{"compound": "Si–O bond scission by aqueous HF in the presence of H3O⁺ for the SiH(OH)2–OSiH3 cluster model of hydrogen silsesquioxane (HSQ)", "system": "reactants plus 3 explicit H2O, preformed etchant complex conc. 1 M, associative mechanism", "method": "PBE0-D3(BJ)/SMD//B3LYP-D4", "remark": "this method missed its lab check", "ΔG of the reactant complex vs. separated reactants (25 °C) [kJ mol⁻¹]": 25.0, "ΔG at 25 °C from the separated reactants to the first transition state (Si–F bond formation with hydrogen transfer) [kJ mol⁻¹]": 62.4, "G(first intermediate, adduct) − G(separated reactants) at 25 °C [kJ mol⁻¹]": 41.7, "ΔG‡(TS2, H transfer) measured from the separated reactants at 25 °C [kJ mol⁻¹]": 45.9, "Gibbs free energy of the second intermediate (adduct) relative to the separated reactants at 25 °C [kJ mol⁻¹]": 41.2, "Gibbs free energy of the product complex relative to the separated reactants at 25 °C [kJ mol⁻¹]": 10.6}
{"compound": "the aqueous oxidation of the Ge-Si bond of Ge(SiH3)2(OH)-SiH3 (a cluster model of SiGe) by H2O2", "system": "3 further explicit waters, etchant at 1 mol/L, multistep oxidation", "method": "LC-ωPBE-D3(BJ)/SMD//B3LYP-D4", "remark": "this method missed its lab check", "ΔG of the reactant complex vs. separated reactants (25 °C) [kJ mol⁻¹]": 19.7, "free energy of activation from the separated reactants to the first transition state at 25 °C (Si–O bond formation with 2 hydrogen transfers) [kJ mol⁻¹]": 82.3, "Gibbs free energy change from the isolated reactants to the first intermediate, in which the bond remains intact, at 25 °C [kJ mol⁻¹]": 75.1, "ΔG‡(TS2) with respect to the separated reactants for Ge–Si bond scission at 25 °C [kJ mol⁻¹]": 102.5, "relative Gibbs free energy of intermediate 2 at 25 °C (bond broken and not replaced, separated reactants = 0) [kJ mol⁻¹]": 75.1, "Gibbs energy of the third transition state relative to the separated reactants (Ge-O forms, O-O breaks and 2 H transfers, 25 °C) [kJ/mol]": 142.9}
{"compound": "Si–Si bond-breaking reaction in H2O solution between the OH⁻ anion and an edge SiF2-Si unit of the H-saturated Si10 cage representing a silicon (100) facet", "system": "1 M etchant, 3 more waters treated explicitly, associative channel", "method": "ωB97M-V/SMD//B3LYP-D4", "remark": "this method missed its lab check", "ΔG of the reactant complex vs. separated reactants (25 °C) [kJ mol⁻¹]": 33.9, "G(first intermediate, adduct) − G(separated reactants) at 25 °C [kJ mol⁻¹]": -55.5, "Gibbs free energy change at 25 °C from the separated reactants to the second intermediate, with the bond broken and a new group bonded to the central atom [kJ mol⁻¹]": -46.8, "free energy of the third activated complex (H transfer) relative to the sum of the individual reactant free energies at 25 °C [kJ mol⁻¹]": -34.0, "Gibbs free energy of the product complex relative to the separated reactants at 25 °C [kJ mol⁻¹]": -156.2}
{"compound": "the aqueous cleavage of the Ti-O bond of Ti(OH)2F-OTi(OH)3 (a cluster model of TiO2) by F⁻", "system": "3 further explicit waters, etchant at 1 mol/L, a path on which the metal first binds the new group", "method": "PBE0-D3(BJ)/SMD//B3LYP-D4", "remark": "this method missed its lab check; includes the metal's uptake of water; the metal may hold too few waters; forms with a further bridge, which can be much lower, were left out", "ΔG of the reactant complex vs. separated reactants (25 °C) [kJ mol⁻¹]": -11.6, "G_rel of the 1st TS (forming Ti–F bond, 25 °C, zero at separated reactants) [kJ mol⁻¹]": 12.4, "free energy of intermediate 1 (bond not yet cleaved, new ligand other than water bound to the metal) at 25 °C with respect to the separated reactants [kJ mol⁻¹]": -30.4, "ΔG‡(TS2, H transfer) measured from the separated reactants at 25 °C [kJ mol⁻¹]": 1.8, "ΔG(IM2) relative to isolated reactants (bond unbroken, new metal-bound group other than H₂O, T = 25 °C) [kJ mol⁻¹]": -6.5, "ΔG‡ for Ti-O bond cleavage via TS3 measured from the separated reactants at 25 °C [kJ mol⁻¹]": 11.5}
{"compound": "aqueous reaction of H3PO4 with NbO(OH)2-NHNbO(OH)2 (a model cluster for the oxidised surface of niobium nitride) that breaks the Nb–N bond", "system": "pathway with the entering group first bound to the metal, at 1 M etchant with 3 more explicit waters", "method": "ωB97M-V/SMD//B3LYP-D4", "remark": "this method missed its lab check; includes the metal's uptake of water; the metal may hold too few waters; forms with a further bridge, which can be much lower, were left out", "ΔG of the reactant complex vs. separated reactants (25 °C) [kJ mol⁻¹]": -32.8, "G_rel of the 1st TS (forming Nb–O bond, 25 °C, zero at separated reactants) [kJ mol⁻¹]": -19.0, "free energy of intermediate 1 (bond not yet cleaved, new ligand other than water bound to the metal) at 25 °C with respect to the separated reactants [kJ mol⁻¹]": -36.7, "ΔG‡(TS2, H transfer) measured from the separated reactants at 25 °C [kJ mol⁻¹]": -33.5, "ΔG(IM2) relative to isolated reactants (bond unbroken, new metal-bound group other than H₂O, T = 25 °C) [kJ mol⁻¹]": -87.0, "Gibbs energy ΔG of transition state 3 (niobium–oxygen bond formation) at 25 °C with respect to the reactants at infinite separation [kJ mol⁻¹]": -68.7}
{"compound": "Si-Ge bond breaking by HF(aq) in SiGe modeled as a SiH2(OH)-Ge(SiH3)3 cluster", "system": "1 M etchant, 3 more waters treated explicitly, associative channel", "method": "ωB97M-V/SMD//B3LYP-D4", "remark": "this method missed its lab check", "ΔG of the reactant complex vs. separated reactants (25 °C) [kJ mol⁻¹]": 20.7, "free energy of activation from the separated reactants to the first transition state at 25 °C (Si–F bond formation with 2 hydrogen transfers) [kJ mol⁻¹]": 53.2, "G(first intermediate, adduct) − G(separated reactants) at 25 °C [kJ mol⁻¹]": 45.0, "Gibbs free energy change at 25 °C from the separated reactants to the second intermediate, with the bond broken and a new group bonded to the central atom [kJ mol⁻¹]": 27.9, "free energy of the third activated complex (H transfer) relative to the sum of the individual reactant free energies at 25 °C [kJ mol⁻¹]": 28.3, "Gibbs free energy of the product complex relative to the separated reactants at 25 °C [kJ mol⁻¹]": -72.7}
{"compound": "aqueous cleavage of the Si-Si bond of SiF-Si across the dimer of a nine-atom cage cut from Si(100) and capped with H (a cluster model of silicon) by F⁻", "system": "1 M etchant, 3 more waters treated explicitly, associative channel", "method": "r2SCAN-D4/SMD//B3LYP-D4", "remark": "this method missed its lab check", "ΔG of the reactant complex vs. separated reactants (25 °C) [kJ mol⁻¹]": 31.7, "G(first intermediate, adduct) − G(separated reactants) at 25 °C [kJ mol⁻¹]": 17.2, "Gibbs free energy change at 25 °C from the separated reactants to the second intermediate, with the bond broken and a new group bonded to the central atom [kJ mol⁻¹]": 30.7, "Gibbs free energy of intermediate 3 (bond cleaved, new group on the central atom) relative to the separated reactants at 25 °C [kJ mol⁻¹]": 27.8, "ΔG(TS4) vs. separated reactants (H transfer, 25 °C) [kJ mol⁻¹]": 31.7, "Gibbs free energy of the product complex relative to the separated reactants at 25 °C [kJ mol⁻¹]": -84.3}
{"compound": "attack of H2SO4(aq) that breaks the Si–N bond of Si(OH)3-NHSiH3 (a cluster representing silicon nitride)", "system": "reactants plus 3 explicit H2O, preformed etchant complex conc. 1 M, associative mechanism", "method": "r2SCAN-D4/SMD//B3LYP-D4", "remark": "this method missed its lab check", "ΔG of the reactant complex vs. separated reactants (25 °C) [kJ mol⁻¹]": 3.4, "G_rel of the 1st TS (forming Si–O bond, 25 °C, zero at separated reactants) [kJ mol⁻¹]": 25.9, "free energy ΔG of the reaction intermediate referenced to infinitely separated reactants (adduct, 25 °C) [kJ mol⁻¹]": -1.3, "ΔG‡(TS2) with respect to the separated reactants for Si–N bond scission at 25 °C [kJ mol⁻¹]": 18.3, "Gibbs free energy of the product complex relative to the separated reactants at 25 °C [kJ mol⁻¹]": -43.9}